| formula | case | functional | remark | segregation energy from the sixth atomic layer to the top atomic layer (negative if favourable) [eV] | segregation energy from the sixth atomic layer to the second atomic layer (negative if favourable) [eV] | segregation energy from the sixth atomic layer to the third atomic layer (negative if favourable) [eV] | segregation energy from the sixth atomic layer to the fourth atomic layer (negative if favourable) [eV] | segregation energy from the sixth atomic layer to the top atomic layer, with that site's Cl gone to the gas as ½ Cl2 (negative if favourable) [eV] |
|---|---|---|---|---|---|---|---|---|
| Ge(110):Cl | neutral Bi atom on Ge's site, 1.36 nm² cell | r2SCAN+rVV10 | this method missed its lab check; includes the strain of a crowded layer | -0.82 | -0.56 | -0.14 | -0.10 | -0.62 |